Simulation summary

When monoclinic Ni2Pd6CuAu3Al6 (#8) is calculated with r²SCAN, the modulus of rigidity is 43 GPa and the elastic modulus (E) is 120 GPa.